AlN(0001), with three F for every four top Al atoms, surface Al atom (bonded to 3 N and F; 1.8 Å below the adsorbate-free surface's top heavy atom; one of 2 alike) beside intact adsorbed MeOH, coverage 1.00 per nm² / r²SCAN ΔSCF on r²SCAN+rVV10 geometries (remark: its lab check passed, but had no case like this; the slab has an unscreened polarization field; a bond of the surface opens) / final-state component of the Al 2p3/2 CLS (referenced to the substrate line): 0.28 eV